At the DD-PBE0 on HSE06 geometries level, Cu on Hf's site in HfSiO4 in I41/amd (charge 0, spin 3/2, about Cs symmetry, nucleus: O with 1 Si at 1.62 Å, 1 Cu at 2.18 Å and 1 Hf at 2.21 Å, 2.18 Å from the atom with the most spin, mean of 2 alike) (remark: a lower, rearranged state exists; the ground state is unsure) shows an isotropic ¹⁷O hyperfine coupling a of -16.8 MHz, an axial ¹⁷O hyperfine coupling b (A∥ = a + 2b) of -3.66 MHz, a quadrupole coupling eQVzz/h of ¹⁷O of 3.87 MHz and a net spin on the atom (in its Voronoi cell) of 0.067 electrons.
According to HSE06, Ir on Si's site in α-quartz SiO2 in P3221 (charge -1, spin 1, about C2 symmetry, nucleus: O with 1 Si at 1.60 Å and 1 Ir at 1.94 Å, 1.94 Å from the atom with the most spin, mean of 2 alike) has an isotropic ¹⁷O hyperfine coupling a of -2.80 MHz, an axial ¹⁷O hyperfine coupling b (A∥ = a + 2b) of -7.67 MHz, a net spin on the atom (in its Voronoi cell) of 0.148 electrons, a net s spin on the atom (in its PAW sphere) of 0.001 electrons and a net p spin on the atom (in its PAW sphere) of 0.105 electrons.
At the PBEsol on HSE06 geometries level, a N-for-O substitution neighboring a N-for-O substitution in ferroelectric orthorhombic HfO2 (charge -1, spin 1/2, on the O site with 3 Hf at a mean 2.10 Å and the O site with 4 Hf at a mean 2.18 Å, about C1 symmetry, nucleus: O with 3 Hf at 2.05 to 2.13 Å, 2.81 Å from the atom with the most spin) (remark: this charge is never the stable one; the electron may be partly the host's own) shows an isotropic ¹⁷O hyperfine coupling a of -8.03 MHz, an axial ¹⁷O hyperfine coupling b (A∥ = a + 2b) of -4.58 MHz, a quadrupole coupling eQVzz/h of ¹⁷O of 1.70 MHz and a net spin on the atom (in its Voronoi cell) of 0.027 electrons.
At the PBEsol on HSE06 geometries level, Si on Y's site in cubic Y2O3 in Ia-3 (charge +2, spin 1/2, on the Y site with 6 O at a mean 2.28 Å, about C1 symmetry, nucleus: O with 4 Y at 2.21 to 2.37 Å, 2.67 Å from the atom with the most spin) shows an isotropic ¹⁷O hyperfine coupling a of -12.3 MHz, an axial ¹⁷O hyperfine coupling b (A∥ = a + 2b) of -20.3 MHz, a quadrupole coupling eQVzz/h of ¹⁷O of -1.84 MHz and a net spin on the atom (in its Voronoi cell) of 0.132 electrons.
According to r2SCAN on HSE06 geometries, an O vacancy neighboring a Ga-for-Al substitution in sapphire (Al2O3) (charge -1, spin 1/2, about C1 symmetry, nucleus: O with 4 Al at 1.85 to 2.01 Å, 2.95 Å from the atom with the most spin) (remark: in a test radical the isotropic part was over 25% off the all-electron value) has an isotropic ¹⁷O hyperfine coupling a of -38.0 MHz and an axial ¹⁷O hyperfine coupling b (A∥ = a + 2b) of -3.79 MHz.
According to PBEsol on HSE06 geometries, a Si-for-Ge substitution neighboring a Ga-for-Ge substitution in rutile GeO2 (charge 0, spin 1/2, about Cs symmetry, nucleus: O with 3 Ge at 1.86 to 1.92 Å, 2.6 Å from the atom with the most spin, mean of 2 alike) has an isotropic ¹⁷O hyperfine coupling a of -1.14 MHz, an axial ¹⁷O hyperfine coupling b (A∥ = a + 2b) of -5.09 MHz, a quadrupole coupling eQVzz/h of ¹⁷O of 7.36 MHz and a net spin on the atom (in its Voronoi cell) of 0.029 electrons.
According to PBEsol on HSE06 geometries, a Se-for-O substitution in monoclinic ZrO2 in P21/c (charge -1, spin 1/2, on the O site with 3 Zr at a mean 2.09 Å, about C1 symmetry, nucleus: O with 4 Zr at 2.14 to 2.22 Å, 2.16 Å from the atom with the most spin) has an isotropic ¹⁷O hyperfine coupling a of 1.97 MHz, an axial ¹⁷O hyperfine coupling b (A∥ = a + 2b) of -2.34 MHz, a quadrupole coupling eQVzz/h of ¹⁷O of -0.84 MHz and a net spin on the atom (in its Voronoi cell) of 0.032 electrons.
At the DD-PBE0 on HSE06 geometries level, Ti on Hf's site next to interstitial H in HfZrO4 in Pc (polar orthorhombic phase, Hf and Zr in alternate (001) planes, charge -3, spin 1, about C1 symmetry, nucleus: O with 1 Hf at 2.00 Å, 1 Zr at 2.08 Å and 1 Ti at 2.22 Å, 2.22 Å from the atom with the most spin) shows an isotropic ¹⁷O hyperfine coupling a of 1.38 MHz, an axial ¹⁷O hyperfine coupling b (A∥ = a + 2b) of -0.67 MHz, a quadrupole coupling eQVzz/h of ¹⁷O of 1.20 MHz and a net spin on the atom (in its Voronoi cell) of 0.035 electrons.
At the PBEsol on HSE06 geometries level, a Ga-for-Mg substitution neighboring a Ga-for-Mg substitution in B1 MgO (charge -1, spin 1/2, about C2h symmetry, nucleus: O with 5 Mg at 2.01 to 2.15 Å and 1 Ga at 2.23 Å, 2.23 Å from the atom with the most spin, mean of 4 alike) (remark: this charge is never the stable one) shows an isotropic ¹⁷O hyperfine coupling a of -47.8 MHz, an axial ¹⁷O hyperfine coupling b (A∥ = a + 2b) of -7.25 MHz, a quadrupole coupling eQVzz/h of ¹⁷O of -0.52 MHz and a net spin on the atom (in its Voronoi cell) of 0.048 electrons.
According to DD-PBE0 on HSE06 geometries, a N-for-O substitution neighboring a Mg-for-Ga substitution in beta-Ga2O3 (charge +3, spin 1/2, on the O site with 3 Ga at a mean 1.91 Å and the Ga site with 6 O at a mean 2.00 Å, about C1 symmetry, nucleus: O with 1 N at 1.34 Å and 2 Ga at 2.03 to 2.25 Å, 1.34 Å from the atom with the most spin) has an isotropic ¹⁷O hyperfine coupling a of -15.1 MHz, an axial ¹⁷O hyperfine coupling b (A∥ = a + 2b) of -26.5 MHz, a quadrupole coupling eQVzz/h of ¹⁷O of -11.8 MHz and a net spin on the atom (in its Voronoi cell) of 0.138 electrons.
According to PBEsol on HSE06 geometries, a Pt-for-Zn substitution in zincite (ZnO) (charge -1, spin 1/2, about Cs symmetry, nucleus: O with 3 Zn at 1.90 to 2.01 Å and 1 Pt at 2.04 Å, 2.04 Å from the atom with the most spin, mean of 2 alike) has an isotropic ¹⁷O hyperfine coupling a of -6.46 MHz, an axial ¹⁷O hyperfine coupling b (A∥ = a + 2b) of -6.66 MHz, a quadrupole coupling eQVzz/h of ¹⁷O of -2.82 MHz and a net spin on the atom (in its Voronoi cell) of 0.042 electrons.
According to r2SCAN on HSE06 geometries, a Bi-for-La substitution in hexagonal La2O3 in P-3m1 (charge +1, spin 1/2, about C3v symmetry, nucleus: O with 5 La at 2.53 to 2.77 Å, 3.15 Å from the atom with the most spin, mean of 3 alike) (remark: this charge is never the stable one; in a test radical the isotropic part was over 25% off the all-electron value) has an isotropic ¹⁷O hyperfine coupling a of -13.1 MHz and an axial ¹⁷O hyperfine coupling b (A∥ = a + 2b) of -12.0 MHz.
At the HSE06 level, an Ir-for-Ti substitution in rutile TiO2 in P42/mnm (charge +1, spin 1, about D2h symmetry, nucleus: O with 1 Ir at 1.97 Å and 2 Ti at 1.97 to 1.99 Å, 1.97 Å from the atom with the most spin, mean of 4 alike) shows an isotropic ¹⁷O hyperfine coupling a of -3.93 MHz, an axial ¹⁷O hyperfine coupling b (A∥ = a + 2b) of -7.93 MHz, a quadrupole coupling eQVzz/h of ¹⁷O of -5.03 MHz, a field-gradient asymmetry η of 0.18, a net spin on the atom (in its Voronoi cell) of 0.088 electrons and a net s spin on the atom (in its PAW sphere) of 0.001 electrons.
At the PBEsol on HSE06 geometries level, Tc on In's site in bixbyite In2O3 in Ia-3 (charge +3, spin 1/2, on the In site with 6 O at a mean 2.19 Å, about C2 symmetry, nucleus: O with 4 In at 2.12 to 2.24 Å, 4.2 Å from the atom with the most spin, mean of 2 alike) shows an isotropic ¹⁷O hyperfine coupling a of -5.28 MHz, an axial ¹⁷O hyperfine coupling b (A∥ = a + 2b) of -1.94 MHz, a quadrupole coupling eQVzz/h of ¹⁷O of -1.26 MHz and a net spin on the atom (in its Voronoi cell) of 0.011 electrons.
According to r2SCAN on HSE06 geometries, an oxygen divacancy in ZrSiO4 in I41/amd (charge -3, spin 1/2, about C1 symmetry, nucleus: O with 1 Si at 1.71 Å and 2 Zr at 2.12 to 2.20 Å, 3.9 Å from the atom with the most spin) (remark: in a test radical the isotropic part was over 25% off the all-electron value) has an isotropic ¹⁷O hyperfine coupling a of 7.52 MHz and an axial ¹⁷O hyperfine coupling b (A∥ = a + 2b) of -1.33 MHz.
At the DD-PBE0 on HSE06 geometries level, a N-for-O substitution neighboring a N-for-O substitution in rutile SnO2 (charge 0, spin 1, about C2h symmetry, nucleus: O with 3 Sn at 2.06 to 2.08 Å, 2.92 Å from the atom with the most spin, mean of 4 alike) shows an isotropic ¹⁷O hyperfine coupling a of -1.58 MHz, an axial ¹⁷O hyperfine coupling b (A∥ = a + 2b) of -1.79 MHz, a quadrupole coupling eQVzz/h of ¹⁷O of 6.32 MHz and a net spin on the atom (in its Voronoi cell) of 0.020 electrons.